[r2SCAN] intermetallic FeGa [P4/mmm], (211) surface: work function = 4.49 eV
[r2SCAN] Nb₂CP MAX phase, (101̄0) surface: work function = 4.34 eV
[r2SCAN] intermetallic Ta₄FeGa [P4/mcc], (001) surface: work function = 4.43 eV
[r2SCAN] intermetallic Sr₂Pt₂Cu [Immm], (112) surface: work function = 2.84 eV
[r2SCAN+rVV10] zirconium cadmium oxide Zr₃Cd₂O [P4₁32], (100) surface: work function = 3.79 eV
[r2SCAN] copper silicide CuSi [Immm], (110) surface: work function = 4.79 eV
[r2SCAN] ScHf [Pmma], (100) surface: work function = 4.06 eV
[r2SCAN] intermetallic Mo₄Ru [R3̄m], (101̄0) surface: work function = 4.18 eV
[r2SCAN] Ca₅GeSi₂ [I4/mcm], (001) surface: work function = 3.93 eV
[r2SCAN] intermetallic Sc₄PdZn₃ [P4/mmm], (104) surface: work function = 3.83 eV
[r2SCAN+rVV10] tantalum niobium boride Ta₃NbB [Cmcm], (041) surface: work function = 4.13 eV
[r2SCAN] scandium titanium nitride Sc₄TiN₄ [I4/m], (310) surface: work function = 2.39 eV
[PBEsol] Zr3AlO [Pm-3m], (110) surface: work function = 3.19 eV
[r2SCAN] intermetallic Zr₅Al₃ [I4/mcm], (001) surface: work function = 3.74 eV; vs experiment: Zr5Al3 (phase not stated): work function = 3 eV (1550 K, approximate)
[r2SCAN] manganese cobalt germanide Mn₃Co₄Ge [I4/mmm], (114) surface: work function = 4.43 eV
[r2SCAN] intermetallic Th₅Rh₂ [C2/c], (311) surface: work function = 3.31 eV
[r2SCAN+rVV10] sodium silver antimonide Na₃Ag₄Sb₄ [Immm], (013) surface: work function = 3.78 eV
[r2SCAN] lanthanum platinum germanide La₂Pt₃Ge [R3̄m], (011̄5) surface: work function = 2.76 eV
[r2SCAN] intermetallic TiCuGa₂ [P4/mmm], (211) surface: work function = 4.25 eV
[r2SCAN] intermetallic BaSr₂Ag₄ [Immm], (107) surface: work function = 2.71 eV
[r2SCAN] hafnium zirconium carbide Hf₄ZrC₄ [I4/m], (310) surface: work function = 3.45 eV
[r2SCAN] intermetallic Sc₅Ir₂Ga₅ [Immm], (130) surface: work function = 3.82 eV
[r2SCAN] intermetallic Mg₂ZrIn₃ [Cmmm], (010) surface: work function = 3.99 eV
[r2SCAN+rVV10] NaLiMgGe [F-43m], (110) surface: work function = 2.93 eV